- C₁₃H₁₄N₄O₅ in P1̄: HSE06 calculated minimum direct band gap 2.97 eV, calculated band gap with SOC 2.96 eV
- Sr2Zn4In3Ge in P-4m2: r²SCAN plasma frequency ω_p 5.04 eV, √⟨v_F²⟩ 8.05 ×10⁵ m/s, ρλ 16.3 ×10⁻¹⁶ Ω m², smallest intraband plasma frequency 3.53 eV, ω_p,max 5.64 eV, ρ × λ (best axis) 13.1 ×10⁻¹⁶ Ω m²
- La3Mg2Ga4 in C2/m: r²SCAN occupation n_4p per Ga atom 2.5, mean energy of the filled gallium 4p states measured from the Fermi level -1.61 eV
- Dy₄CrGa₁₂ in Im3̄m: r²SCAN (remark: 4f moments left out) slope of ln(magnetic moment) vs. ln(volume) 1.12, bulk modulus under hydrostatic loading 80.1 GPa